Task: estimate the DFT-PBEsol result for the (010) surface of HgZn5Te6 (Cm) (19.5 Å film).
Answer: ionization energy 5.04 eV

Q: What does PBE+D3(BJ) give for a sheet of SnPtS2Se2 (P2/m) (2 layers)?
A: The ionization energy is 5.62 eV.

Task: estimate the RPBE result for the (11-20) face of InGaPSb (R3m, no. 160) (8.4 Å film).
Answer: ionization energy 4.73 eV

Task: estimate the DFT-PBE result for a (001)-oriented film of yttrium(III) nitride (about 12 Å thick, with Lu for the outermost Y).
Answer: ionization energy 3.57 eV